C/O/Be co-doped hBN (C on B sites (-1,-1), (0,0), (1,1) and N sites (-1,-1), (-2,-2), (0,0), O on N site (-1,0), Be on B site (1,0)) at a strain of (+0.5, +0.5)% was studied in r²SCAN ΔSCF energy and orbital transition dipole, with a fixed refractive index, where its radiative lifetime equals 2.69 ns.